LaTeF (R-3m) by r2SCAN meta-GGA => calculated direct band gap 1.863 eV